[r2SCAN] low-density amorphous InGaZnO4 (4.75 g/cm³), O atom (bonded to 2 Ga and 1 Zn; 3.01 Å from the defect) at interstitial H (charge -1; as H on metal; nearest metals Ga at 1.6 Å, Zn at 2.1 Å, Ga at 3.2 Å, Zn at 3.4 Å and In at 3.7 Å) (remark: not checked against measurements; a learned potential made the glass; usually not the lowest form at this charge; without the cell's charged background, about 0.2 eV higher per unit of positive charge; with the core hole its sign may differ): initial-state O 1s binding-energy shift (relative to its element's mean in the defect-free film) = -0.47 eV, initial-state O 1s binding-energy shift (relative to the same atom without the defect) = -0.12 eV
[r2SCAN] amorphous indium gallium zinc oxide with an atomic ratio of In:Ga:Zn = 1:1:4, Ga atom (bonded to 4 O; 2.50 Å from the defect) at interstitial H (charge -1; as a hydroxyl; nearest metals Ga at 2.5 Å, Zn at 2.6 Å, Zn at 2.6 Å, In at 2.6 Å and Zn at 2.7 Å) (remark: such values missed their lab check; a learned potential made the glass; it may ionize in a larger cell; metals trap two of the electrons, and in HSE06 such forms are almost never as stable as charge +1): quadrupole coupling C_Q of ⁷¹Ga = -6.0 MHz, field-gradient asymmetry η = 0.77
[r2SCAN+rVV10//rev-vdW-DF2] Al(MeCp)I adsorbed on Al/Sc-terminated Al3Sc(111) (remark: the same calculation in rev-vdW-DF2 missed its lab check; an adsorbate has partly split): formation energy (against Al(s), CH4(g), HI(g) and H2(g)) = 4.41 eV
[RPBE//r2SCAN+rVV10] initially bare Al(111), after adsorbing 10.9 F per nm², removal of one surface atom as AlF3(g), 0.83 nm² cell (remark: not checked against measurements; a rebuilt layer, which a real surface needn't reach; an upper bound): removal energy (at the easiest site found, with any ligands taken from the surface) = 0.99 eV
[r2SCAN+rVV10] wurtzite-type Al0.75Sc0.25N with zinc substituted on 4.17% and hafnium on 4.17% of the cation sites, stress-free, Al32Sc12Hf2Zn2N48 SQS supercell, one configuration: effective coordination number of Al = 4.0, mean bond length of Al = 1.903 Å, effective coordination number of Hf = 4.0, mean bond length of Hf = 2.037 Å, effective coordination number of Sc = 4.0, mean bond length of Sc = 2.078 Å
[ωB97M-V/SMD//B3LYP-D4] aqueous oxidation of the Si-C bond of Si(OH)3-CH2SiH3 (a cluster model of SiC or SiCO) by H2O2, 3 more waters included explicitly, 1 mol dm⁻³ etchant, oxidation proceeds stepwise (remark: this method missed its lab check; the change with temperature is unreliable): Gibbs energy barrier at 80 °C (largest rise from the reactants or any minimum reached first) = 175.5 kJ/mol, log10 of the Eyring rate per bond in s⁻¹ (80 °C, 1 mol/L of etchant) = -13.1
[rev-vdW-DF2//r2SCAN+rVV10] Si(001) 2×1 surface without co-adsorbates, reaction H* + H* → H2(g) (recombinative desorption) at facing atoms of two dimer rows (Ge-H and Ge-H), 2.36 nm² slab cell (remark: not checked against measurements; a bare dimer is flat rather than buckled in some state; a state with two lone dangling bonds may have a lower, spin-polarized form; includes a rearrangement after desorption): desorption energy of the gaseous product = -0.77 eV
[r2SCAN+rVV10] a-SiC:H with 42 at.% H (modeled as Si40C44H60), reaction Si-H + HF → Si-F + H2 of one molecule with one Si-H bond, minimum encountered when sampling such bonds (remark: this method missed its lab check on reaction energies; the glass is a bond-switching model): reaction energy (from the free gas and the empty glass, with the by-product removed to the gas, negative if favourable) = -1.56 eV
[r2SCAN+rVV10] Si(100)-(2×1), with one H on each dimer atom, C atom (in C13H17HfO; bonded to 3 H and O) of the adsorbed product of the step Si-H* + Hf(MeCp)2Me(OMe) → Si-Hf(MeCp)2(OMe)* + CH4, coverage 0.85 per nm² (remark: the product may have lower forms): shortest bond length C-H = 1.09 Å, longest bond length C-H = 1.10 Å, bond length C-O = 1.39 Å, height above the adsorbate-free surface's top heavy atom = 3.7 Å
[ωB97M-V//ωB97X-D3(BJ)] dissociative ionization of gas-phase SnOF by electron impact to give SnF⁺ + O + 2e⁻ (remark: not checked against measurements): thermochemical threshold energy at 0 K = 10.66 eV
[rev-vdW-DF2] SiF3CH3* dissociation to CH3* + SiF3* on Si-terminated MoSi2(112) (tetragonal phase): C-Si distance in the transition state (breaking bond) = 2.23 Å, magnitude of the transition state's imaginary frequency (rigid slab) = 392 cm-1, net Bader charge on the adsorbate in the transition state = -0.33 e, zero-point correction to the forward barrier = -0.05 eV
[PBEsol] AlN(10-10), with one NH2 on each top Al and one H on each top N, band of the rock of CH3 bonded to N (the highest in wavenumber of 3 such; 3 modes per cell) at the reacting site after the step N-H* + Hf(NMe2)4 → N-Hf(NMe2)3* + HNMe2, 0.9 nm² cell (remark: the product may have lower forms): harmonic wavenumber (intensity-weighted mean) = 1213 cm-1
[optB88-vdW//rev-vdW-DF2] CHOH* dissociation into CH* and OH* on Ni(111) (remark: not checked against measurements): reaction energy (each species adsorbed separately) = -0.85 eV
[HSE06] interstitial H near the interface of SiO2 on the polar faces of 4H-SiC, 0.6 Å into the amorphous SiO2 from interface 1, the Si face, (0001), of 4H-SiC against SiO2, bonded to 1 Si at charge +1, bonded to 1 Si at charge -1, Fermi level at the VBM of 4H-SiC, against H2 molecules (remark: one site in one model; not checked against measurements): formation energy (charge +1) = -1.38 eV, formation energy (charge 0) = 0.00 eV, formation energy (charge -1) = 2.25 eV
[harmonic transition-state theory on RPBE//rev-vdW-DF2] loss of one H atom from adsorbed MoHOCl2 to the Mo(110) surface, leaving MoOCl2* and H* (remark: a pose with a barely broken bond is lower; only an estimate, as no saddle converged): log10 of the forward rate constant in s⁻¹ (200 °C) = 12.8, log10 of the forward rate constant in s⁻¹ (300 °C) = 12.9, log10 of the forward rate constant in s⁻¹ (400 °C) = 13.0
[HSE06 on r2SCAN geometries] amorphous indium gallium zinc oxide with an atomic ratio of In:Ga:Zn = 2:3:1, Ga atom (bonded to 4 O; 2.08 Å from the defect) at an O vacancy holding one H (charge -1; as H on metal; the missing O was bonded to 1 In, 2 Ga and 1 Zn; nearest metals Zn at 1.5 Å, Ga at 1.8 Å, Ga at 2.1 Å, Zn at 2.6 Å and In at 3.6 Å) (remark: such values missed their lab check; a learned potential made the glass; metals trap two of the electrons, and in HSE06 such forms are almost never as stable as charge +1; the sign means little, as η is near 1): quadrupole coupling C_Q of ⁷¹Ga = -26.1 MHz